An In atom (with a share of the trapped electrons; neighbours O at 2.16, 2.18, 2.18 and 2.25 Å; nearest metal In at 2.89 Å; 2.48 Å from the defect) at an O vacancy holding one H (charge -1; as H on metal; the missing O was bonded to 1 In and 2 Ga; nearest metals Ga at 1.7 Å, Ga at 1.8 Å, In at 2.5 Å, Ga at 3.4 Å and Zn at 3.4 Å) in amorphous InGaZnO4 (cooled at 270 K/ps) was studied in HSE06 on r2SCAN geometries (remark: such values missed their lab check, which had only other elements; a learned potential made the glass; metals trap two of the electrons, and in HSE06 such forms are almost never as stable as charge +1; includes a lasting rearrangement of the glass), where its quadrupole coupling C_Q of ¹¹⁵In equals -166 MHz and its field-gradient asymmetry η equals 0.74.
An In atom (bonded to 6 O at 2.04 to 2.42 Å) in amorphous ternary oxide containing indium and gallium in a mole ratio of 3 to 1 (quenched, defect-free, sample ID 3) was studied in r²SCAN (remark: such values missed their lab check, which had only other elements; a learned potential made the glass), where its quadrupole coupling C_Q of ¹¹⁵In equals -280 MHz and its field-gradient asymmetry η equals 0.24.
An In atom (bonded to 6 O; 3.47 Å from the defect) at an O vacancy holding one H (charge +1; as H on metal; the missing O was bonded to 4 In; nearest metals In at 2.0 Å, In at 2.5 Å, In at 2.6 Å, In at 3.0 Å and In at 3.7 Å) in amorphous In₂O₃ was studied in r²SCAN (remark: such values missed their lab check, which had only other elements; a learned potential made the glass), where its quadrupole coupling C_Q of ¹¹⁵In equals -171 MHz and its field-gradient asymmetry η equals 0.56.
An In atom (bonded to 5 O; to 6 O without the defect; 3.89 Å from the defect) at an O vacancy holding two H (charge 0; as two H on metals; the missing O was bonded to 3 In and 1 Zn; nearest metals In at 2.1 Å, In at 2.2 Å, Zn at 2.3 Å, In at 3.1 Å and In at 3.2 Å) in amorphous oxide with a metal composition of In:Ga:Zn = 10:1:1 was studied in LAK on r2SCAN geometries (remark: such values missed their lab check, which had only other elements; a learned potential made the glass), where its quadrupole coupling C_Q of ¹¹⁵In equals -306 MHz.